Calculated properties

| compound | case | theory | A_iso(¹³C) [MHz] | dipolar ¹³C hyperfine coupling constant T (A∥ = a_iso + 2T) [MHz] | ∫(ρ↑ − ρ↓) dV over the atom's Voronoi cell [electrons] |
|---|---|---|---|---|---|
| cubic diamond (C) | Pd at a substitutional site, charge -1, spin 3/2, about Td symmetry, nucleus: C with 4 C at 1.49 to 1.56 Å, 2.58 Å from the atom with the most spin, mean of 12 alike | DD-PBE0 on HSE06 geometries | -2.91 | 0.52 | 0.011 |
| zinc blende CSi | Zn-for-Si substitution, 3C polytype, charge 0, spin 1, about C3v symmetry, nucleus: C with 4 Si at 1.88 to 1.89 Å, 2.95 Å from the atom with the most spin, mean of 3 alike | DD-PBE0 on HSE06 geometries | 2.86 | 1.80 | 0.031 |